First-principles data

Pb2Mg3S4Se (R3m) | DFT (PBEsol) | harmonic average of the effective mass of holes over crystal directions: 1.950 m₀
Ba5SnS6 (C2/m) | DFT (PBEsol) (remark: doubtful) | harmonic average of the effective mass of holes over crystal directions: 1.695 m₀
Ag2CaCl4 (C2/m) | DFT (PBEsol) | harmonic average of the effective mass of holes over crystal directions: 1.070 m₀ | G_Hill: 7.04 GPa | polycrystalline Young's modulus (Hill): 19.18 GPa | ν_VRH: 0.362 | longitudinal wave speed c_L in a polycrystal: 2.938 km/s
Mg3Hg5S8 (R3m), at 2 GPa | DFT (PBEsol) | harmonic average of the effective mass of holes over crystal directions: 0.256 m₀
C6H12N2PdS4 (P-1), at 1.5 GPa | r²SCAN+rVV10 | harmonic average of the effective mass of holes over crystal directions: 2.400 m₀
zirconium(IV) molybdate (P-3m1) | DFT-LDA | harmonic average of the effective mass of holes over crystal directions: 3.161 m₀
tetragonal CHN (I4mm), at 4 GPa | HSE06+D3 (remark: doubtful) | harmonic average of the effective mass of holes over crystal directions: 1.931 m₀
PbLaAgSe3 (P21/m) | WC | harmonic average of the effective mass of holes over crystal directions: 0.869 m₀
Sc5Ga3N8 (Cmm2) | DFT (PBEsol) | harmonic average of the effective mass of holes over crystal directions: 0.472 m₀ | energy relative to the P2/m ordering: -1.764 meV/atom
RbHgTlCl6 (P312) | HSE12s (remark: doubtful) | harmonic average of the effective mass of holes over crystal directions: 4.199 m₀
ScBiIn2O6 (P-6m2), at the lattice parameters of YBiIn2O6 | r2SCAN meta-GGA | harmonic average of the effective mass of holes over crystal directions: 1.899 m₀
GeH3Cl (Cmc21) | DFT-LDA (remark: doubtful) | harmonic average of the effective mass of holes over crystal directions: 1.536 m₀
Fr2TeCl6 (Fm-3m), biaxially strained by +2.4% in the (110) plane | LAK (remark: doubtful) | harmonic average of the effective mass of holes over crystal directions: 2.211 m₀
high-temperature hexagonal barium aluminum oxide, uniaxially strained by -1.2% along [0001] | MS2 (remark: doubtful) | harmonic average of the effective mass of holes over crystal directions: 2.901 m₀
ZrGeO4 (I41/a), -1% biaxial strain in the (001) plane | HSE06 hybrid DFT (remark: doubtful) | harmonic average of the effective mass of holes over crystal directions: 1.415 m₀
Pb2MgSe3 (Immm), biaxially strained by +3% in the (001) plane | r2SCAN meta-GGA | harmonic average of the effective mass of holes over crystal directions: 0.230 m₀ | strain energy: 14.24 meV/atom | average of the two in-plane principal stresses (tension taken as positive): 2.777 GPa